Calculated properties

Ga1 N1 Ti2 (P63/mmc), r2SCAN-optimized geometry; LAK; ρ₀λ product along a (constant mean free path approximation): 15.0 ×10⁻¹⁶ Ω m²; ρλ along the c axis at constant λ: 14.0 ×10⁻¹⁶ Ω m²; product of bulk resistivity and electron mean free path ρ_0λ (constant λ, conductivity averaged over directions): 14.6 ×10⁻¹⁶ Ω m²
Pb (Fm-3m); RPBE (remark: not checked against measurements; the lattice has imaginary phonons at 295 K in one or more functionals); ρλ at constant λ: 8.76 ×10⁻¹⁶ Ω m²
As2 Ni1 Zr2 (P63/mmc), r2SCAN-optimized geometry; r2SCAN with spin–orbit coupling; ρ₀λ product along a (constant mean free path approximation): 47.6 ×10⁻¹⁶ Ω m²; ρλ along the c axis at constant λ: 45.7 ×10⁻¹⁶ Ω m²; product of bulk resistivity and electron mean free path ρ_0λ (constant λ, conductivity averaged over directions): 46.9 ×10⁻¹⁶ Ω m²
delta-Pd2Al3; r2SCAN with spin–orbit coupling (remark: not checked against measurements); ρ₀λ product along a (constant mean free path approximation): 13.0 ×10⁻¹⁶ Ω m²; ρλ along the c axis at constant λ: 20.2 ×10⁻¹⁶ Ω m²; ρλ averaged over directions at constant λ: 14.7 ×10⁻¹⁶ Ω m²
Al3 Ni2 Y1 (P6/mmm), r2SCAN-optimized geometry; r2SCAN with spin–orbit coupling; ρ₀λ product along a (constant mean free path approximation): 19.5 ×10⁻¹⁶ Ω m²; ρλ along the c axis at constant λ: 14.1 ×10⁻¹⁶ Ω m²; product of bulk resistivity and electron mean free path ρ_0λ (constant λ, conductivity averaged over directions): 17.3 ×10⁻¹⁶ Ω m²
TaReSi (P-62m), r2SCAN structure; HSE06; ρ₀λ product along a (constant mean free path approximation): 22.0 ×10⁻¹⁶ Ω m²; ρλ along the c axis at constant λ: 12.4 ×10⁻¹⁶ Ω m²; product of bulk resistivity and electron mean free path ρ_0λ (constant λ, conductivity averaged over directions): 17.5 ×10⁻¹⁶ Ω m²
Ba1 Hg1 (Pm-3m), r2SCAN-optimized geometry; r2SCAN; ρλ at constant λ: 14.4 ×10⁻¹⁶ Ω m²
full-Heusler LiIrGa2; RPBE (remark: not checked against measurements); ρλ at constant λ: 8.31 ×10⁻¹⁶ Ω m²
RuSb (Pnma); LAK (remark: not checked against measurements); ρ₀λ product along a (constant mean free path approximation): 15.6 ×10⁻¹⁶ Ω m²; ρλ along the b axis at constant λ: 9.33 ×10⁻¹⁶ Ω m²; ρλ along the c axis at constant λ: 14.5 ×10⁻¹⁶ Ω m²; ρλ averaged over directions at constant λ: 12.5 ×10⁻¹⁶ Ω m²
YPd3S4 (Pm-3n), r2SCAN structure; r2SCAN with spin–orbit coupling; ρλ at constant λ: 29.2 ×10⁻¹⁶ Ω m²
LaIr2As2 (P4/nmm), r2SCAN structure; r2SCAN with spin–orbit coupling; ρ₀λ product along a (constant mean free path approximation): 18.2 ×10⁻¹⁶ Ω m²; ρλ along the c axis at constant λ: 30.5 ×10⁻¹⁶ Ω m²; product of bulk resistivity and electron mean free path ρ_0λ (constant λ, conductivity averaged over directions): 21.0 ×10⁻¹⁶ Ω m²
C1 Pb1 Y3 (Pm-3m), r2SCAN-optimized geometry; LAK; ρλ at constant λ: 21.7 ×10⁻¹⁶ Ω m²
C1 La3 Tl1 (Pm-3m), r2SCAN-optimized geometry; PBEsol; ρλ at constant λ: 24.8 ×10⁻¹⁶ Ω m²
Ga2 Li1 Ru1 (Fm-3m); TASK (remark: not checked against measurements); ρλ at constant λ: 8.78 ×10⁻¹⁶ Ω m²
B20 PtAl (P213); PBEsol (remark: not checked against measurements); ρλ at constant λ: 36.9 ×10⁻¹⁶ Ω m²
CsCl-type MgRh (Pm-3m); PBEsol (remark: not checked against measurements); ρλ at constant λ: 7.61 ×10⁻¹⁶ Ω m²
Ga1 K1 (Pnma), r2SCAN-relaxed structure, b < c < a; LAK; ρ₀λ product along a (constant mean free path approximation): 463 ×10⁻¹⁶ Ω m²; ρλ along the b axis at constant λ: 20.3 ×10⁻¹⁶ Ω m²; ρλ along the c axis at constant λ: 393 ×10⁻¹⁶ Ω m²; product of bulk resistivity and electron mean free path ρ_0λ (constant λ, conductivity averaged over directions): 55.5 ×10⁻¹⁶ Ω m²
rock-salt LuBi (Fm-3m), r2SCAN-optimized geometry; r2SCAN (remark: without dispersion, so weakly bound layers or chains may lie too far apart); ρλ at constant λ: 73.1 ×10⁻¹⁶ Ω m²
KAu4Sn6 (Fddd), r2SCAN structure, axes a < b < c; LAK; ρ₀λ product along a (constant mean free path approximation): 22.2 ×10⁻¹⁶ Ω m²; ρλ along the b axis at constant λ: 19.5 ×10⁻¹⁶ Ω m²; ρλ along the c axis at constant λ: 59.6 ×10⁻¹⁶ Ω m²; product of bulk resistivity and electron mean free path ρ_0λ (constant λ, conductivity averaged over directions): 26.5 ×10⁻¹⁶ Ω m²
Bi2 Pd3 S2 (I213), r2SCAN-optimized geometry; r2SCAN; ρλ at constant λ: 29.5 ×10⁻¹⁶ Ω m²
HfRuSi (P-62m), r2SCAN structure; r2SCAN with spin–orbit coupling; ρ₀λ product along a (constant mean free path approximation): 45.7 ×10⁻¹⁶ Ω m²; ρλ along the c axis at constant λ: 6.65 ×10⁻¹⁶ Ω m²; product of bulk resistivity and electron mean free path ρ_0λ (constant λ, conductivity averaged over directions): 15.5 ×10⁻¹⁶ Ω m²
Heusler LuPd2In, r2SCAN-optimized geometry; LAK; ρλ at constant λ: 10.1 ×10⁻¹⁶ Ω m²
Be12 W1 (I4/mmm), r2SCAN-optimized geometry; HSE06; ρ₀λ product along a (constant mean free path approximation): 30.0 ×10⁻¹⁶ Ω m²; ρλ along the c axis at constant λ: 18.1 ×10⁻¹⁶ Ω m²; product of bulk resistivity and electron mean free path ρ_0λ (constant λ, conductivity averaged over directions): 24.6 ×10⁻¹⁶ Ω m²
B4 Ni1 Y1 (I4/mmm), r2SCAN-optimized geometry; r2SCAN; ρ₀λ product along a (constant mean free path approximation): 23.1 ×10⁻¹⁶ Ω m²; ρλ along the c axis at constant λ: 21.3 ×10⁻¹⁶ Ω m²; product of bulk resistivity and electron mean free path ρ_0λ (constant λ, conductivity averaged over directions): 22.5 ×10⁻¹⁶ Ω m²
Na1 Tl1 (P63/mmc), r2SCAN-optimized geometry; PBEsol; ρ₀λ product along a (constant mean free path approximation): 27.5 ×10⁻¹⁶ Ω m²; ρλ along the c axis at constant λ: 200 ×10⁻¹⁶ Ω m²; product of bulk resistivity and electron mean free path ρ_0λ (constant λ, conductivity averaged over directions): 38.5 ×10⁻¹⁶ Ω m²
Sc2RuSi2 (C2/m), r2SCAN structure, axes b < c < a; r2SCAN with spin–orbit coupling; product of bulk resistivity and electron mean free path ρ_0λ (constant λ, conductivity averaged over directions): 29.5 ×10⁻¹⁶ Ω m²
Co2 Si2 Zr1 (I4/mmm); r2SCAN (remark: not checked against measurements); ρ₀λ product along a (constant mean free path approximation): 16.8 ×10⁻¹⁶ Ω m²; ρλ along the c axis at constant λ: 8.69 ×10⁻¹⁶ Ω m²; ρλ averaged over directions at constant λ: 12.8 ×10⁻¹⁶ Ω m²
HfRuSb (F-43m), r2SCAN structure; PBEsol; ρλ at constant λ: 10.4 ×10⁻¹⁶ Ω m²
YZn3 (Pnma), r2SCAN structure, axes b < a < c; r2SCAN; ρ₀λ product along a (constant mean free path approximation): 16.5 ×10⁻¹⁶ Ω m²; ρλ along the b axis at constant λ: 14.2 ×10⁻¹⁶ Ω m²; ρλ along the c axis at constant λ: 24.4 ×10⁻¹⁶ Ω m²; product of bulk resistivity and electron mean free path ρ_0λ (constant λ, conductivity averaged over directions): 17.4 ×10⁻¹⁶ Ω m²
Cu2 Hf1 P2 (P-3m1), r2SCAN-optimized geometry; r2SCAN; ρ₀λ product along a (constant mean free path approximation): 54.0 ×10⁻¹⁶ Ω m²; ρλ along the c axis at constant λ: 36.8 ×10⁻¹⁶ Ω m²; product of bulk resistivity and electron mean free path ρ_0λ (constant λ, conductivity averaged over directions): 46.7 ×10⁻¹⁶ Ω m²
Al2 Ir1 Li1 (Fm-3m); r2SCAN (remark: not checked against measurements); ρλ at constant λ: 8.45 ×10⁻¹⁶ Ω m²
P1 Pd5 Zn1 (P4/mmm); RPBE (remark: not checked against measurements); ρ₀λ product along a (constant mean free path approximation): 17.8 ×10⁻¹⁶ Ω m²; ρλ along the c axis at constant λ: 12.8 ×10⁻¹⁶ Ω m²; ρλ averaged over directions at constant λ: 15.8 ×10⁻¹⁶ Ω m²